DFT results

We ran DFT-r2SCAN on ruthenium platinum phosphide (RuPtP) (Pnma) (remark: metallic, and in good metals electrons carry most of the heat) and found that its K/G is 2.94, its longitudinal sound velocity vL is 5.26 km s⁻¹, its S-wave velocity VS is 2.54 km s⁻¹, its vm is 2.86 km s⁻¹, its Debye temperature TD is 349 K and its amorphous limit of the lattice thermal conductivity is 0.97 W/(m K). We ran DFT-r2SCAN on CaTi2Pt2 (I4/mmm) and found that its Ca 3d partial density of states at the Fermi level per eV per Ca atom is 0.39, its Ti 3d partial density of states at the Fermi level per eV per Ti atom is 0.71 and its Pt 5d partial density of states at the Fermi level per eV per Pt atom is 0.090. When intermetallic Zn₇Al (P-6m2) is calculated with DFT-r2SCAN, the average Zn Bader charge is -0.13 e and the average Al Bader charge is 0.91 e. When YScMg (P4/nmm) is calculated with DFT-r2SCAN, the mean atomic volume is 27.2 Å³ per atom. We ran DFT-r2SCAN on magnesium gold antimonide (MgAu₂Sb) (P4/mmm) and found that its Im ε_inter at ħω = 3 eV is 20 and its Im ε_inter at ħω = 5 eV is 5.2. We ran DFT-HSE06 on CaCuO2 (C2/m) and found that its theoretical smallest direct band-gap energy Eg,dir is 3.94 eV. When intermetallic Hf₂AuAl₂ (P4/mbm) is calculated with DFT-r2SCAN, the ΔHf is -0.55 eV atom⁻¹. We ran DFT-r2SCAN on barium titanium iridium oxide (BaTiIrO₆) (P312) and found that its conduction-band density-of-states effective mass is 5.0 m_e, its conduction band effective density of states Nc at room temperature is 2.8e+20 per cm³, its separation between the lowest conduction band and the next one of the same spin is 0.13 eV, its hole eff. mass is 10 m_e, its hole DOS effective mass is 14 m_e and its 300 K effective density of valence-band states NV is 1.3e+21 per cm³. When molybdenum nickel arsenide (MoNiAs) (P-62m) is calculated with DFT-r2SCAN, the NN Ni–As separation is 2.30 Å and the NN Mo–As separation is 2.51 Å. When intermetallic LaPdZn (P-62m) is calculated with DFT-r2SCAN, the average La Bader charge is 1.41 e, the average Pd Bader charge is -1.22 e and the average Zn Bader charge is -0.19 e. We ran r2SCAN+rVV10 on potassium yttrium copper antimonide (KYCu₂Sb₂) (P-3m1) and found that its average K Bader charge is 0.77 e, its average Y Bader charge is 1.74 e, its average Cu Bader charge is -0.30 e and its average Sb Bader charge is -0.96 e. When Bi5 N1 O10 (P2₁/c) is calculated with DFT-r2SCAN, the Bi 6s orbital occupancy per atom is 1.7, the Bi 6s-band center vs. VBM (occupied states) is -7.91 eV, the Bi 6p orbital occupancy per atom is 1.4, the Bi 6p-band center vs. VBM (occupied states) is -3.05 eV, the N 2p orbital occupancy per atom is 1.8 and the N 2p-band center vs. VBM (occupied states) is -8.37 eV.